First-principles data

Within r²SCAN + spin-orbit coupling, tetragonal Ca$_2$ZnO$_2$Br$_2$ (I4/mmm, No. 139) is found to have a SOC-induced valence-band spin splitting of 0.00 meV, a valence-band spin-splitting coefficient α of 0.00 eV Å, a SOC-induced conduction-band spin splitting of 0.00 meV and a spin-splitting parameter α of the conduction band of 0.00 eV Å.

Within r²SCAN + spin-orbit coupling, orthorhombic Ca$_2$MgCrN$_4$ (calcium magnesium chromium nitride) (Pmn2$_1$, No. 31) is found to have a SOC-induced valence-band spin splitting of 0.00 meV and a SOC-induced conduction-band spin splitting of 0.00 meV.

Within r²SCAN + spin-orbit coupling, tetragonal Pd$_2$SBr$_2$ (I4$_1$/amd, No. 141) is found to have a SOC-induced valence-band spin splitting of 0.00 meV, a valence-band spin-splitting coefficient α of 0.00 eV Å, a SOC-induced conduction-band spin splitting of 0.00 meV and a spin-splitting parameter α of the conduction band of 0.00 eV Å.

Within r²SCAN + spin-orbit coupling, tetragonal CsSrBr$_2$Cl (P4/mbm, No. 127) is found to have a SOC-induced valence-band spin splitting of 0.00 meV, a valence-band spin-splitting coefficient α of 0.00 eV Å, a SOC-induced conduction-band spin splitting of 0.00 meV and a spin-splitting parameter α of the conduction band of 0.00 eV Å.

Within r²SCAN + spin-orbit coupling, hexagonal Ca$_3$Ir(CN)$_3$ (P6$_3$/m, No. 176) is found to have a SOC-induced valence-band spin splitting of 0.00 meV, a valence-band spin-splitting coefficient α of 0.00 eV Å, a SOC-induced conduction-band spin splitting of 0.00 meV and a spin-splitting parameter α of the conduction band of 0.00 eV Å.

orthorhombic Tl$_4$AtCl$_3$ (Cmmm, No. 65) was studied in r²SCAN + spin-orbit coupling, where its SOC-induced valence-band spin splitting equals 0.00 meV, its valence-band spin-splitting coefficient α equals 0.00 eV Å, its SOC-induced conduction-band spin splitting equals 0.00 meV and its spin-splitting parameter α of the conduction band equals 0.00 eV Å.

Within r²SCAN + spin-orbit coupling, orthorhombic CaGeN$_2$ (Pna2$_1$, No. 33) is found to have a SOC-induced valence-band spin splitting of 2 meV and a SOC-induced conduction-band spin splitting of 0.00 meV.

monoclinic Ag$_4$SCl$_2$ (P2$_1$/m, No. 11) was studied in r²SCAN + spin-orbit coupling, where its SOC-induced valence-band spin splitting equals 0.00 meV, its valence-band spin-splitting coefficient α equals 0.00 eV Å, its SOC-induced conduction-band spin splitting equals 0.00 meV and its spin-splitting parameter α of the conduction band equals 0.00 eV Å.

Within r²SCAN + spin-orbit coupling, monoclinic NaLiSb$_2$S$_4$ (C2, No. 5) is found to have a SOC-induced valence-band spin splitting of 0.00 meV and a SOC-induced conduction-band spin splitting of 75 meV.

Within r²SCAN + spin-orbit coupling, monoclinic Y$_2$W$_2$O$_9$ (yttrium tungsten oxide) (P2$_1$/c, No. 14) is found to have a SOC-induced valence-band spin splitting of 0.00 meV, a valence-band spin-splitting coefficient α of 0.00 eV Å, a SOC-induced conduction-band spin splitting of 0.00 meV and a spin-splitting parameter α of the conduction band of 0.00 eV Å.

Within r²SCAN + spin-orbit coupling, monoclinic C$_{10}$H$_{24}$N$_2$O$_4$ (C2/m, No. 12) is found to have a SOC-induced valence-band spin splitting of 0.00 meV, a valence-band spin-splitting coefficient α of 0.00 eV Å, a SOC-induced conduction-band spin splitting of 0.00 meV and a spin-splitting parameter α of the conduction band of 0.00 eV Å.

tetragonal NaZnAs (sodium zinc arsenide) (P4/nmm, No. 129) was studied in r²SCAN + spin-orbit coupling, where its SOC-induced valence-band spin splitting equals 0.00 meV, its valence-band spin-splitting coefficient α equals 0.00 eV Å, its SOC-induced conduction-band spin splitting equals 0.00 meV and its spin-splitting parameter α of the conduction band equals 0.00 eV Å.

Within r²SCAN + spin-orbit coupling, monoclinic C$_4$H$_7$N$_3$O (P2$_1$/c, No. 14) is found to have a SOC-induced valence-band spin splitting of 0.00 meV, a valence-band spin-splitting coefficient α of 0.00 eV Å, a SOC-induced conduction-band spin splitting of 0.00 meV and a spin-splitting parameter α of the conduction band of 0.00 eV Å.

trigonal BaSnP$_2$Se$_8$ (P-3, No. 147) was studied in r²SCAN + spin-orbit coupling, where its SOC-induced valence-band spin splitting equals 0.00 meV, its valence-band spin-splitting coefficient α equals 0.00 eV Å, its SOC-induced conduction-band spin splitting equals 0.00 meV and its spin-splitting parameter α of the conduction band equals 0.00 eV Å.

Within r²SCAN + spin-orbit coupling, hexagonal LaTeF (P6$_3$/mmc, No. 194) is found to have a SOC-induced valence-band spin splitting of 0.00 meV, a valence-band spin-splitting coefficient α of 0.00 eV Å, a SOC-induced conduction-band spin splitting of 0.00 meV and a spin-splitting parameter α of the conduction band of 0.00 eV Å.

Within r²SCAN + spin-orbit coupling, orthorhombic Sb2Se3 (Pnma) is found to have a SOC-induced valence-band spin splitting of 0.00 meV, a valence-band spin-splitting coefficient α of 0.00 eV Å, a SOC-induced conduction-band spin splitting of 0.00 meV and a spin-splitting parameter α of the conduction band of 0.00 eV Å.

Within r²SCAN + spin-orbit coupling, orthorhombic AsPO$_4$ (Pnma, No. 62) is found to have a SOC-induced valence-band spin splitting of 0.00 meV, a valence-band spin-splitting coefficient α of 0.00 eV Å, a SOC-induced conduction-band spin splitting of 0.00 meV and a spin-splitting parameter α of the conduction band of 0.00 eV Å.

Within r²SCAN + spin-orbit coupling, tetragonal BaNbO$_2$N (P4mm, No. 99) is found to have a SOC-induced valence-band spin splitting of 35 meV and a SOC-induced conduction-band spin splitting of 0.00 meV.

Within r²SCAN + spin-orbit coupling, monoclinic Tl$_2$Te$_3$ (thallium telluride) (C2/c, No. 15) is found to have a SOC-induced valence-band spin splitting of 0.00 meV, a valence-band spin-splitting coefficient α of 0.00 eV Å, a SOC-induced conduction-band spin splitting of 0.00 meV and a spin-splitting parameter α of the conduction band of 0.00 eV Å.

tetragonal Li$_2$SrCeF$_8$ (lithium strontium cerium fluoride) (I-4, No. 82) was studied in r²SCAN + spin-orbit coupling, where its SOC-induced valence-band spin splitting equals 18 meV and its SOC-induced conduction-band spin splitting equals 10 meV.

orthorhombic K$_2$CdGe$_2$O$_6$ (C222$_1$, No. 20) was studied in r²SCAN + spin-orbit coupling, where its SOC-induced valence-band spin splitting equals 0.00 meV and its SOC-induced conduction-band spin splitting equals 0.00 meV.

Within r²SCAN + spin-orbit coupling, monoclinic Ba(N$_3$)$_2$ (P2$_1$/m, No. 11) is found to have a SOC-induced valence-band spin splitting of 0.00 meV, a valence-band spin-splitting coefficient α of 0.00 eV Å, a SOC-induced conduction-band spin splitting of 0.00 meV and a spin-splitting parameter α of the conduction band of 0.00 eV Å.

Within r²SCAN + spin-orbit coupling, triclinic YAl$_2$B$_{28}$ (yttrium aluminum boride) (P1, No. 1) is found to have a SOC-induced valence-band spin splitting of 0.00 meV and a SOC-induced conduction-band spin splitting of 0.00 meV.

Within r²SCAN + spin-orbit coupling, monoclinic OsSe$_2$ (osmium selenide) (C2/m, No. 12) is found to have a SOC-induced valence-band spin splitting of 0.00 meV, a valence-band spin-splitting coefficient α of 0.00 eV Å, a SOC-induced conduction-band spin splitting of 0.00 meV and a spin-splitting parameter α of the conduction band of 0.00 eV Å.